Computed values

PET-OMat-S (machine-learned potential) predicts that Mo7 Ti1 (P4/mmm) (-1% equibiaxial strain in (001)) has a V/N of 15.6 Å³ per atom. HSE06 predicts that Fe1 Ge1 Ru1 Ti1 (F-43m) (ε_[001] = +3%, uniaxial) has a computed energy gap of 1.25 eV.